When [Sc(C10H12N2O8)(H2O)]- in aqueous media (pentagonal bipyramidal, singlet, ligand bound by 2 amine N and 4 carboxyl O; ligand, in any protonation state: ethylenediaminetetraacetate) is calculated with B3LYP-D4/C-PCM with 12 explicit outer waters (remark: a structure keeps a stray imaginary mode), the average Sc–O bond distance for coordinated carboxy groups is 2.119 Å, the Sc–N(ligand amine) distance (mean) is 2.431 Å, the average Sc–OH₂ bond length is 2.148 Å, the number of H-bonds donated to outer-shell waters is 2 and the number of hydrogen bonds accepted from outer-sphere water molecules is 7.
When gaseous MoCl4(OMe) (name: tetrachloro(methoxo)molybdenum) is calculated with ωB97M-V//ωB97X-D3(BJ) (remark: not checked against measurements), the adiabatic ionization energy (AIE) is 8.83 eV.
When cyclo-CCH(O)CH2CH2CCHCHCH2_ads at the Rh(100) surface is calculated with rev-vdW-DF2, the shortest interfacial O–Rh bond, adsorbate O to surface Rh is 2.08 Å, the shortest interfacial C–Rh bond, adsorbate C to surface Rh is 2.02 Å, the intra-adsorbate O–C bond length is 1.44 Å and the max. C-C bond length (adsorbate) is 1.55 Å.
When a Ca-for-Ga substitution neighboring a P-for-N substitution (Ca_Ga–P_N) in wurtzite gallium mononitride (net spin 1 μB at charge +2 and 0 μB at charge +1, in a metastable form at charge +1) is calculated with r2SCAN (remark: it has rearranged away from the named sites; one charge is never the lowest (negative U); such values missed their lab check), the Franck–Condon relaxation energy in charge state +2 after a vertical transition from charge state +1 is 0.54 eV, the Huang–Rhys factor S for relaxation in charge state +2 from the geometry of charge state +1 is 18, the 1D effective phonon energy ħΩ, charge +2, +2/+1 CCD is 25 meV, the Franck–Condon relaxation energy in charge state +1 after a vertical transition from charge state +2 is 0.65 eV, the Huang–Rhys factor S for relaxation in charge state +1 from the geometry of charge state +2 is 21 and the 1D effective phonon energy ħΩ, charge +1, +2/+1 CCD is 26 meV.